Computed values

Q: What does r²SCAN give for the C_{N} defect (site 3 of 7) in orthorhombic In3N7Sc4 [Imm2] (sublattice concentration 1/14)?
A: The substitution energy E_sub is 3.74 eV.

Task: estimate the HSE result for the neutral H_{i} defect in tetragonal InMgPd14 [P4/mmm] (relative to the pure elements, supercell of 32 atoms) (remark: doubtful: it includes the strain energy of another functional's geometry).
Answer: ΔE_f -0.32 eV

Task: estimate the GGA-PBEsol result for the neutral Ga_{Al} defect (next to 4 N) in monoclinic Al2Ga4N5P [Cm] (relative to the pure elements, supercell of 36 atoms).
Answer: ΔE_f 1.57 eV

Q: What does r²SCAN give for monoclinic CuMnSrTe3 [P21/m]?
A: The N(E) within ~0.4 eV of E_F is 0.479 states/eV per atom, the spin polarization P close to the Fermi level is 66.91 % and the maximum spin magnetic moment on a single atom is 4.327 μB.

Task: estimate the HSE03+SOC result for a (001)-oriented surface of monoclinic Nb4Ru [C2/m] (8.5 Å thick film).
Answer: work function Φ 3.71 eV

Q: What does GGA-PBEsol give for Li substituting for Ag (site 2 of 5) in Pd4Ag5Sn3 [P3m1] (1 in 20)?
A: The N(E) within ~0.4 eV of E_F is 0.378 states/eV per atom.

Q: What does DFT-LDA give for cubic PdTiZn2 [F-43m]?
A: The N(E) within ~0.4 eV of E_F is 0.496 states/eV per atom.

Task: estimate the HSE result for monoclinic AsSc3Te [P21/m].
Answer: N(E) within ~0.4 eV of E_F 0.539 states/eV per atom

Task: estimate the r²SCAN+rVV10 result for Pt substituting for Ir (13-fold site) in Ti5MnIr6 [Immm] (1 in 12).
Answer: N(E) within ~0.4 eV of E_F 0.610 states/eV per atom, spin polarization P close to the Fermi level -13.59 %, cell spin magnetic moment 5.754 μB and maximum spin magnetic moment on a single atom 3.834 μB

Task: estimate the GGA-PBEsol result for a (11-20)-oriented surface of rhombohedral silver chloride [R3m] (4.2 Å thick film).
Answer: surface energy γ 0.12 J m-2

Task: estimate the GGA-PBEsol result for a (010)-oriented surface of orthorhombic ordered Hg0.25Zn0.75S0.25Te0.75 [Amm2] (17.0 Å thick film).
Answer: electron affinity 4.89 eV

Q: What does HSE give for the neutral V_{In} defect in trigonal Hf3In3Rh2 [P31m] (relative to the pure elements, supercell of 48 atoms) (remark: doubtful: it includes the strain energy of another functional's geometry)?
A: The ΔE_f is 2.36 eV.

Task: estimate the r²SCAN result for trigonal NTaV [P3m1].
Answer: length of lattice vector a 2.991 Å and lattice parameter c 4.637 Å

Task: estimate the AK13 result for monoclinic InSSe2Y [Cm].
Answer: m_e* 0.32 m_0

Task: estimate the MACE-MPA-0+D3(BJ) (machine-learned potential) result for orthorhombic Ga4SSb2Sn [Fmm2].
Answer: heat of formation -0.15 eV per atom

Task: estimate the MACE-MPA-0 (machine-learned potential) result for tetragonal CoO6PtSr2 [I4/m] (remark: doubtful: it relaxed to a cell whose proportions differ from the given one's by over 8%).
Answer: volume 12.6 Å³ per atom